We ran PBEsol on LuSeO₃F (No. 11) and found that its formation enthalpy is -2.40 eV per atom.
We ran HSE06 on a substitutional Er impurity at the Ti site in barium titanate (No. 38) (1 in 8) and found that its computed largest eigenvalue gap in the neighborhood of the Fermi level is 1.272 eV, its computed HOMO-LUMO gap is 1.222 eV, its M_tot per cell is 4 μB and its largest local magnetic moment (spin contribution) is 3.413 μB. As measured, undoped BaTiO3 (phase not stated) has a band gap of 3.41 eV (polycrystal, thermal gap extrapolated to 0 K from high-temperature redox enthalpies, high-temperature equilibrium conductivity).
We ran r2SCAN on C substituting for N in WN (Pm-3m) (1 in 12) and found that its a-axis lattice constant is 4.109 Å, its mean dopant–neighbour distance over the 4 closest atoms is 2.046 Å and its atomic volume change ΔΩ/Ω_0 is 0.591 %.
We ran WC on Pb₃Sn₂S₃Se₂ (110) (No. 107) (5.9 Å film) (remark: doubtful: it includes the strain energy of another functional's geometry) and found that its surface energy γ is 0.22 J m-2.
We ran HSE06 on a substitutional Ge impurity at the Al site in CsCl-type PdAl (1 in 16) and found that its DOS near E_F (about ±0.4 eV) is 0.282 states/eV per atom.
We ran r2SCAN on a substitutional Re impurity at the Al site in cubic titanium trialuminide (1 in 24) and found that its substitution energy E_sub is -0.50 eV.
We ran r²SCAN+D3(BJ) on HfTi₂O (100) (No. 65) (11.4 Å film) and found that its surface energy γ is 2.40 J m-2.
We ran PBEsol on ordered In₀.₅Al₀.₅P₀.₅As₀.₅ (No. 115) and found that its computed largest eigenvalue gap in the neighborhood of the Fermi level is 1.108 eV and its computed HOMO-LUMO gap is 1.108 eV.
We ran HSE06 on a substitutional In impurity at the Ge site (site 1 of 2) in ordered Sn₀.₅GeSi₁.₅N₄ (No. 6) (1 in 4) and found that its computed largest eigenvalue gap in the neighborhood of the Fermi level is 2.368 eV, its computed HOMO-LUMO gap is 0.526 eV, its M_tot per cell is 1 μB and its largest local magnetic moment (spin contribution) is 0.481 μB.
When a substitutional As impurity at the S site in a sheet of hafnium disulfide (1 in 24) is calculated with r2SCAN, the a-axis lattice constant is 3.633 Å, the height difference Δz between the highest and lowest atoms is 3.120 Å, the mean dopant–neighbour distance over the 3 closest atoms is 2.674 Å and the ΔA_atom/A_atom is -0.322 %.
When the (010) surface of TiSi (Cmmm) (8.3 Å film) is calculated with LDA, the work function is 3.85 eV.
When Ag₃CuIn₃ (101̄0) (No. 194) (14.4 Å film) is calculated with HSEsol, the DOS near E_F (about ±0.2 eV) is 0.315 states/eV per atom.
We ran r2SCAN on a neutral O-site vacancy in manganese(II) fluorosulfate (No. 147) (33-atom cell) and found that its M_tot per cell is 15 μB and its largest local magnetic moment (spin contribution) is 4.398 μB.
When Zr₆In₄AlGa (No. 139) is calculated with TM, the formation enthalpy is -0.47 eV per atom.
When Ti₂NbIn (110) (No. 225) (9.2 Å film) is calculated with r²SCAN+rVV10, the DOS near E_F (about ±0.2 eV) is 1.109 states/eV per atom.
We ran r²SCAN+rVV10 on Fe₃As (No. 221) (remark: doubtful) and found that its volume per atom is 12.6 Å³ per atom.
We ran WC on the (11-20) surface of NbCu2 (P6/mmm) (10.6 Å film) and found that its computed energy band gap is 0.00 eV.
We ran HSE06+D3 on Al₄SeS₃Cl₄ (No. 156) and found that its computed energy band gap is 4.89 eV.
When Cu substituting for Co in Li2CoGeS4 (Pc) (1 in 4) is calculated with PBEsol, the M_tot per cell is 9.989 μB and the largest local magnetic moment (spin contribution) is 2.186 μB.
We ran HISS on the (010) surface of HgZnS2 (Pna21) (15.9 Å film) and found that its ionization potential is 6.77 eV.
We ran HSE06+D3(BJ) on a sheet of Hf3Ti2S2Se8 (C2/m) (1 layer) and found that its computed energy band gap is 0.82 eV.
When Li₄NbFe₃O₁₂ (No. 3) is calculated with PBEsol+DMFT (remark: not the ground state), the largest long-lived d-shell local moment in the paramagnetic state is 2.852 μB and the maximum equal-time d-shell moment is 3.112 μB.
We ran r2SCAN on a substitutional Pb impurity at the Si site in Ir₂Si (No. 225) (1 in 8) and found that its a-axis lattice constant is 5.688 Å, its mean dopant–neighbour distance over the 8 closest atoms is 2.630 Å and its atomic volume change ΔΩ/Ω_0 is 4.272 %.
We ran HSE06 on Ba₈AuIn₂ (001) (No. 12) (15.1 Å film) and found that its DOS near E_F (about ±0.2 eV) is 0.835 states/eV per atom.
When a neutral Cl-site vacancy in ScHCl (No. 166) (24-atom cell, from the pure elements) is calculated with rVV10, the E_form is 4.36 eV.
When a substitutional Zn impurity at the In site in TiVInC (No. 164) (1 in 8) is calculated with r²SCAN+rVV10, the substitution energy E_sub is 0.25 eV.
When a substitutional vanadium impurity at the Pt site in PtTe (No. 166) (1 in 14) is calculated with r²SCAN+rVV10, the DOS near E_F (about ±0.4 eV) is 0.459 states/eV per atom.
We ran WC on CsRb₂ScF₆ (No. 225) (remark: doubtful: it includes the strain energy of another functional's geometry) and found that its E_mix (ref. Cs₃ScF₆ and Rb₃ScF₆, both Fm3̄m) is 39.51 meV per atom.
We ran PBEsol on a substitutional Si impurity at the P site in SrGeP₂O₈ (No. 12) (1 in 8) and found that its M_tot per cell is 0.960 μB and its largest local magnetic moment (spin contribution) is 0.265 μB.
When a neutral Cs-site vacancy (6-fold site) in Cs₃CoH₆ (No. 225) (30-atom cell) is calculated with HSE06 (remark: doubtful), the computed largest eigenvalue gap in the neighborhood of the Fermi level is 1.927 eV.
We ran PBEsol on a neutral Pt-on-Sc antisite in ScPt2Zn (I4/mmm) (32-atom cell, from the pure elements) and found that its E_form is 2.05 eV.
When InGa3Al2N6 (C2) is calculated with PBEsol, the longitudinal sound velocity v_l (polycrystalline) is 7.537 km/s, the speed of sound (shear waves, polycrystal) is 4.215 km/s and the Debye temperature Θ_D from the average sound velocity is 616.1 K.